formula	case	method	remark	mixing energy relative to isostructural GaSe and AlSe sheets [meV per atom]
Ga$_{5}$AlSe$_{6}$	sheet	PBE+D3	doubtful: it includes the strain energy of another functional's geometry	-4.711
ordered Al$_{0.5}$Ga$_{0.5}$Se	sheet	DFT (LDA)	doubtful: it includes the strain energy of another functional's geometry	-14.71